DFT results

Crystal, Symmetry, Method, Electron band mass [m₀]
Sr2BN2I, "R-3m, no. 166", BEEF-vdW, 0.39
YPdP, "F-43m, no. 216", r²SCAN, 0.52